{"formula": "F on O's site in amorphous InGaZnO4 of low density (5.24 g/cm³)", "case": "at an O site originally bonded to Zn at 2.00 Å, In at 2.04 Å, In at 2.05 Å", "xc": "hybrid DFT (HSE06)", "remark": "a learned potential made the glass; not checked against measurements; one site in one model", "(+/-) CTL below the CBM [eV]": -0.50}
{"formula": "non-crystalline SiO2 bearing 4.1 fluorine atoms per nm²", "case": "etch step (*O)SiF3 + HF(g) + NH3(g) → *OH + NH3(g) + SiF4(g) (HF breaking the last Si-O back bond, with NH3 as the proton's relay; once the site has reacted with 1 HF), reaction site: Si, initial bonds to F: 1.56, 1.57 and 1.57 Å, to O: 1.61 Å, bond broken: 1.61 Å, cell area: 1.45 nm²", "xc": "RPBE//r²SCAN+rVV10", "remark": "not checked against measurements; a lower adsorbed state, with the proton already passed, may exist; one patch of a glass that a learned potential made; one site of one small amorphous model; the surface is metastable, as it has a lower form", "co-adsorption energy of the two reactant molecules (negative if bound) [eV]": -0.44}